Calculated properties

## Ba12Zn11PdZr2S28 in Fmm2
r²SCAN, without spin-orbit coupling, at 300 K results
electron effective mass for density of states calculations: 2.73 m₀
density of states effective mass of holes m_dh: 5.91 m₀

## Rh15Ir(BO3)16 in R-3
r²SCAN, without spin-orbit coupling, at 300 K results
electron effective mass for density of states calculations: 2.57 m₀
density of states effective mass of holes m_dh: 16.99 m₀

## GaClF2 in P4/ncc
r²SCAN results
electron effective mass for density of states calculations: 0.47 m₀
density of states effective mass of holes m_dh: 6.01 m₀
minimum interband spacing to the next-higher band over near-edge electron states: 1.17 eV
minimum directional electron effective mass: 0.40 m₀
m*_e along the heaviest axis: 0.53 m₀
magnitude of the exchange splitting of the conduction band edge: 0.00 eV

## LiAlS2 in R-3m
r²SCAN+rVV10, without spin-orbit coupling, at 300 K results
electron effective mass for density of states calculations: 1.48 m₀
density of states effective mass of holes m_dh: 4.57 m₀

## NaLi5MgTe4 in R3m
r²SCAN results
electron effective mass for density of states calculations: 0.95 m₀
density of states effective mass of holes m_dh: 2.78 m₀
r2SCAN-calculated average m_h*: 1.28 m₀
minimum interband spacing to the next-higher band over near-edge electron states: 0.44 eV
minimum directional electron effective mass: 0.32 m₀
m*_e along the heaviest axis: 1.54 m₀

## K2Na2Bi2Si2O7(CO3)2 in C2
r²SCAN+rVV10 results
electron effective mass for density of states calculations: 0.93 m₀
density of states effective mass of holes m_dh: 3.09 m₀
minimum interband spacing to the next-higher band over near-edge electron states: 0.22 eV
minimum directional electron effective mass: 0.82 m₀
m*_e along the heaviest axis: 1.14 m₀
magnitude of the exchange splitting of the conduction band edge: 0.00 eV

## LaBiAl2O6 in Cmc21
r²SCAN results
electron effective mass for density of states calculations: 4.53 m₀
density of states effective mass of holes m_dh: 4.04 m₀
minimum directional electron effective mass: 0.70 m₀
m*_e along the heaviest axis: 3.73 m₀
vertical energy gap from the conduction band edge to the next band up: 0.03 eV
minimum energy spacing between the highest and second-highest valence bands near the band edge: 0.00 eV

## chalcopyrite CuAlS2 in I-42d
r²SCAN results
electron effective mass for density of states calculations: 0.51 m₀
density of states effective mass of holes m_dh: 1.46 m₀
minimum interband spacing to the next-higher band over near-edge electron states: 0.03 eV
minimum directional electron effective mass: 0.34 m₀
m*_e along the heaviest axis: 0.70 m₀
magnitude of the exchange splitting of the conduction band edge: 0.00 eV
expt.: electron mass = 0.12 m_e (single crystal, exciton reflectivity analysis)

## KNa2NbS4 in P-421c
r²SCAN+rVV10 results
electron effective mass for density of states calculations: 1.63 m₀
density of states effective mass of holes m_dh: 2.98 m₀
minimum interband spacing to the next-higher band over near-edge electron states: 0.03 eV
minimum directional electron effective mass: 1.09 m₀
m*_e along the heaviest axis: 2.31 m₀
magnitude of the exchange splitting of the conduction band edge: 0.00 eV

## CaO
r²SCAN results
electron effective mass for density of states calculations: 1.34 m₀
density of states effective mass of holes m_dh: 3.45 m₀
minimum interband spacing to the next-higher band over near-edge electron states: 4.42 eV
minimum directional electron effective mass: 0.57 m₀
m*_e along the heaviest axis: 0.57 m₀
magnitude of the exchange splitting of the conduction band edge: 0.00 eV
expt.: CaO (phase not stated): electron mass = 0.5 m_e (700 K, Hall mobility)

## InGeAsO6 in P-31c
r²SCAN+rVV10 results
electron effective mass for density of states calculations: 0.25 m₀
density of states effective mass of holes m_dh: 13.10 m₀
minimum interband spacing to the next-higher band over near-edge electron states: 2.38 eV
minimum directional electron effective mass: 0.25 m₀
m*_e along the heaviest axis: 0.27 m₀
magnitude of the exchange splitting of the conduction band edge: 0.00 eV

## GeSbO3(AsO4) in P-1
r²SCAN+rVV10 results
electron effective mass for density of states calculations: 0.45 m₀
density of states effective mass of holes m_dh: 16.47 m₀
minimum interband spacing to the next-higher band over near-edge electron states: 2.30 eV
minimum directional electron effective mass: 0.42 m₀
m*_e along the heaviest axis: 0.49 m₀
magnitude of the exchange splitting of the conduction band edge: 0.00 eV

## Tl4Sr8AlNb10ReO40 in P4/m
r²SCAN, at 300 K results
electron effective mass for density of states calculations: 1.77 m₀
density of states effective mass of holes m_dh: 9.02 m₀

## GaAl3N4 in P63mc
r²SCAN results
electron effective mass for density of states calculations: 0.28 m₀
density of states effective mass of holes m_dh: 1.94 m₀
r2SCAN-calculated average m_h*: 1.27 m₀
minimum interband spacing to the next-higher band over near-edge electron states: 1.80 eV
minimum directional electron effective mass: 0.28 m₀
m*_e along the heaviest axis: 0.29 m₀

## Pb2ThO4 in I4/mmm
r²SCAN results
electron effective mass for density of states calculations: 0.35 m₀
density of states effective mass of holes m_dh: 2.79 m₀
r2SCAN-calculated average m_h*: 1.07 m₀
minimum interband spacing to the next-higher band over near-edge electron states: 2.58 eV
minimum directional electron effective mass: 0.31 m₀
m*_e along the heaviest axis: 0.44 m₀

## Na2GeSe3 in P21/c
r²SCAN+rVV10, without spin-orbit coupling, at 300 K results
electron effective mass for density of states calculations: 0.42 m₀
density of states effective mass of holes m_dh: 1.06 m₀

## BaLaScO4 in Pnma
a calculation of effective masses (r²SCAN on HSE06's structure, without spin-orbit coupling) results
electron effective mass for density of states calculations: 0.83 m₀
density of states effective mass of holes m_dh: 4.67 m₀
⟨m_h*⟩: 2.55 m₀
minimum interband spacing to the next-higher band over near-edge electron states: 0.19 eV
minimum directional electron effective mass: 0.61 m₀
m*_e along the heaviest axis: 1.29 m₀

## ZnBe2S3 in P61
r²SCAN results
electron effective mass for density of states calculations: 2.73 m₀
density of states effective mass of holes m_dh: 2.21 m₀
minimum interband spacing to the next-higher band over near-edge electron states: 0.00 eV
minimum directional electron effective mass: 0.55 m₀
m*_e along the heaviest axis: 1.06 m₀
magnitude of the exchange splitting of the conduction band edge: 0.00 eV

## CsGaSe2-mC16 in C2/c
r²SCAN+rVV10, without spin-orbit coupling, at 300 K results
electron effective mass for density of states calculations: 1.41 m₀
density of states effective mass of holes m_dh: 2.93 m₀

## CsKAgNbS4 in Fdd2
r²SCAN+rVV10 results
electron effective mass for density of states calculations: 2.28 m₀
density of states effective mass of holes m_dh: 6.40 m₀
minimum interband spacing to the next-higher band over near-edge electron states: 0.02 eV
minimum directional electron effective mass: 1.99 m₀
m*_e along the heaviest axis: 3.19 m₀
magnitude of the exchange splitting of the conduction band edge: 0.00 eV

## Ga3Al2O6(AsO4) in R-3
r²SCAN+rVV10 results
electron effective mass for density of states calculations: 0.35 m₀
density of states effective mass of holes m_dh: 7.48 m₀
minimum interband spacing to the next-higher band over near-edge electron states: 0.85 eV
minimum directional electron effective mass: 0.35 m₀
m*_e along the heaviest axis: 0.37 m₀
magnitude of the exchange splitting of the conduction band edge: 0.00 eV

## Ga(NH2)F2 in Cc
r²SCAN results
electron effective mass for density of states calculations: 0.47 m₀
density of states effective mass of holes m_dh: 4.10 m₀
minimum interband spacing to the next-higher band over near-edge electron states: 4.19 eV
minimum directional electron effective mass: 0.42 m₀
m*_e along the heaviest axis: 0.51 m₀
magnitude of the exchange splitting of the conduction band edge: 0.00 eV

## Na6Ta4O13 in P21
a calculation of effective masses (r²SCAN on HSE06's structure, without spin-orbit coupling) results
electron effective mass for density of states calculations: 1.19 m₀
density of states effective mass of holes m_dh: 5.07 m₀
⟨m_h*⟩: 3.80 m₀
minimum interband spacing to the next-higher band over near-edge electron states: 0.01 eV
minimum directional electron effective mass: 0.33 m₀
magnitude of the exchange splitting of the conduction band edge: 0.00 eV

## pyrite-type GeN2 in Pa-3
r²SCAN results
electron effective mass for density of states calculations: 2.20 m₀
density of states effective mass of holes m_dh: 2.22 m₀
minimum interband spacing to the next-higher band over near-edge electron states: 1.09 eV
minimum directional electron effective mass: 0.55 m₀
m*_e along the heaviest axis: 0.55 m₀
magnitude of the exchange splitting of the conduction band edge: 0.00 eV

## Na3Pr2YO6 in C2/c
r²SCAN+rVV10 results
electron effective mass for density of states calculations: 1.59 m₀
density of states effective mass of holes m_dh: 9.46 m₀
minimum interband spacing to the next-higher band over near-edge electron states: 0.00 eV
minimum directional electron effective mass: 0.75 m₀
m*_e along the heaviest axis: 1.52 m₀
magnitude of the exchange splitting of the conduction band edge: 0.00 eV

## As2S9 in R32
r²SCAN+rVV10, without spin-orbit coupling, at 300 K results
electron effective mass for density of states calculations: 0.54 m₀
density of states effective mass of holes m_dh: 10.95 m₀

## Ca2ZnO3 in Cmc21
r²SCAN results
electron effective mass for density of states calculations: 0.42 m₀
density of states effective mass of holes m_dh: 14.60 m₀
minimum interband spacing to the next-higher band over near-edge electron states: 1.65 eV
minimum directional electron effective mass: 0.40 m₀
m*_e along the heaviest axis: 0.49 m₀
magnitude of the exchange splitting of the conduction band edge: 0.00 eV

## GeSi2O6 in Pbcn
r²SCAN+rVV10 results
electron effective mass for density of states calculations: 0.43 m₀
density of states effective mass of holes m_dh: 3.48 m₀
minimum interband spacing to the next-higher band over near-edge electron states: 0.75 eV
minimum directional electron effective mass: 0.43 m₀
m*_e along the heaviest axis: 0.45 m₀
magnitude of the exchange splitting of the conduction band edge: 0.00 eV

## BeTe in P63mc
r²SCAN+rVV10 results
electron effective mass for density of states calculations: 1.73 m₀
density of states effective mass of holes m_dh: 1.00 m₀
minimum interband spacing to the next-higher band over near-edge electron states: 0.06 eV
minimum directional electron effective mass: 0.31 m₀
m*_e along the heaviest axis: 0.92 m₀
magnitude of the exchange splitting of the conduction band edge: 0.00 eV

## BeGaSiN3 in Cc
a calculation of effective masses (r²SCAN on HSE06's structure, without spin-orbit coupling) results
electron effective mass for density of states calculations: 0.39 m₀
density of states effective mass of holes m_dh: 2.83 m₀
⟨m_h*⟩: 1.79 m₀
minimum interband spacing to the next-higher band over near-edge electron states: 0.77 eV
minimum directional electron effective mass: 0.37 m₀
m*_e along the heaviest axis: 0.43 m₀

## Ag2Al6AsP3S4 in Pm
r²SCAN, without spin-orbit coupling, at 300 K results
electron effective mass for density of states calculations: 1.33 m₀
density of states effective mass of holes m_dh: 1.18 m₀